First-principles data

Crystal & Space group & Theory & Result \\
\hline
monoclinic HfNbSi2CGe3 & Cm, #8 & r²SCAN & density ρ 6.828 g/cm^3; ⟨d_NN⟩ 2.254 Å; a-axis lattice constant 13.41 Å; unit cell dimension b 3.477 Å; lattice parameter c 6.399 Å; β (conventional cell) 114.7 degrees \\
tetragonal VGa2F4 & I4/mmm, #139 & GGA-PBEsol & density ρ 3.728 g/cm^3; ⟨d_NN⟩ 1.931 Å; a-axis lattice constant 3.813 Å; lattice parameter c 16.32 Å \\